DFT results

Task: estimate the DFT-r2SCAN result for a Zn atom (bonded to 4 O; 3.78 Å from the defect) at an O vacancy holding one H (charge +1; as H on metal; the missing O was bonded to 1 In and 2 Zn; nearest metals Zn at 1.8 Å, In at 2.2 Å, Zn at 2.3 Å, In at 2.8 Å and Ga at 3.1 Å) in amorphous InGaZnO4 (cooled at 270 K/ps) (remark: not checked against measurements; a learned potential made the glass; includes a lasting rearrangement of the glass; without the cell's charged background, about 0.2 eV higher per unit of positive charge; with the core hole its sign may differ).
Answer: initial-state contribution to the Zn 1s binding energy shift from the average over Zn atoms in the defect-free film 0.26 eV and initial-state Zn 1s core-level shift (CLS) from the same atom's binding energy in the pristine structure -0.23 eV

Q: What does transition-state theory on HSE06-D3(BJ)//r2SCAN+rVV10 give for the reaction [C2H3O2]* + RuCp2 → C5H5* + [C2H3O2]Ru(C5H5) (RuCp2 = bis(cyclopentadienyl)ruthenium) at a full inhibitor layer of acetic acid (bound by AcOH + OH* → C2H3O2* + H2O; 3.4 per nm²) on amorphous SiO2 with 4.1 OH per nm² (1.45 nm² cell, gas at 10 Pa) (remark: not checked against measurements; from a constrained structure, not a true saddle; one patch of a glass that a learned potential made; the slab has a lower form; with estimated vibrations)?
A: The log10 of the forward rate constant from the adsorbed state (s⁻¹) at 250 °C is -28.3.